Calculated properties

| Formula | Case | Functional | Remark | Reaction energy of filling the O vacancy (negative if favourable) (from ½Cl2, charge 0 when empty and +1 when filled, Fermi level at the conduction band minimum) [eV] | Reaction energy of filling the O vacancy (negative if favourable) (from ½Cl2, charge +2 when empty and +1 when filled, Fermi level at the conduction band minimum) [eV] |
|---|---|---|---|---|---|
| substitutional Cl at the O site in low-density amorphous InGaZnO4 (ρ = 4.75 g/cm³) | threefold O site in the pristine host, with Ga at 1.82 Å and In at 2.06 and 2.11 Å | DD-PBE0 | a learned potential made the glass; not checked against measurements; one site in one model; a lower form of another sort isn't counted | -0.79 | -2.39 |